First-principles data

Compound  Space group  Theory  Elastic modulus c11 [GPa]  Elastic modulus c12 [GPa]  Elastic modulus c13 [GPa]  Elastic modulus c33 [GPa]  Elastic modulus c44 [GPa]
ScCrC2  P63/mmc  r²SCAN  342  106  100  417  158